Formula; Symmetry; Case; Functional; Result
wolframite InTaO4; -; [010] axis strained uniaxially by -0.5%; r2SCAN+SOC; "energy relative to the unstrained structure 0.161 meV/atom; axial stress under uniaxial loading (tensile positive) -0.856 GPa"
B11 TiAu; -; uniaxial ε_[001] = +2.4%, ε⊥ = 0; HSE06; "DOS near EF (about ±0.2 eV) 0.399 states/eV per atom; average Fermi velocity 5.632 10⁵ m/s; energy relative to the unstrained structure 6.149 meV/atom; axial stress under uniaxial loading (tensile positive) 4.631 GPa"
monoclinic In3Ga2P2Sb3; C2; -0.8% biaxial strain parallel to (010); HISS; calculated electronic band gap 1.33 eV
InAl2As3; Imm2; -3.6% biaxial strain in the (001) plane, other dimensions held; HSE06; "calculated Eg^dir 2.056 eV; energy relative to the unstrained structure 34.30 meV/atom; average in-plane normal stress (+ tensile, − compressive) -6.674 GPa"